gas-phase reaction CF2C(OH)CHC(CF3)OH → CF3C(O)CHC(CF2)OH + H by a collision-limit estimate on ωB97M-V//PBE0-D3(BJ) with Lindemann falloff (remark: not checked against measurements) → log10(k_max / s⁻¹) at 300 °C in 100 Pa N₂, with k_max an upper bound on the rate constant -9.9
gas-phase reaction Pt(CH3)3Cp → Pt(CH3)2Cp + CH3 by a collision-limit estimate on ωB97M(2)//PBE0-D3(BJ) with Lindemann falloff (remark: not checked against measurements) → log10(k_max / s⁻¹) at 300 °C in 100 Pa N₂, with k_max an upper bound on the rate constant -2.1
gas-phase reaction Nb(CH3)3Cl2 → Nb(CH3)3Cl + Cl by a collision-limit estimate on PBE0-D3(BJ) with Lindemann falloff (remark: not checked against measurements) → log10(k_max / s⁻¹) at 300 °C in 100 Pa N₂, with k_max an upper bound on the rate constant -15.7
gas-phase reaction Ni(Me-amd)2 → Ni(Me-amd) + Me-amd, Me-amd: N,N'-dimethylacetamidinate by a collision-limit estimate on CCSD(T)//PBE0-D3(BJ) with Lindemann falloff (remark: not checked against measurements; the program warned about an electronic state) → log10(k_max / s⁻¹) at 300 °C in 100 Pa N₂, with k_max an upper bound on the rate constant -14.8
gas-phase reaction BH2N(C(CH3)(NCH3))(CH3) → BH2N(C(CH3)(N))(CH3) + CH3 by a collision-limit estimate on CCSD(T)//PBE0-D3(BJ) with Lindemann falloff (remark: not checked against measurements) → log10(k_max / s⁻¹) at 300 °C in 100 Pa N₂, with k_max an upper bound on the rate constant -9.3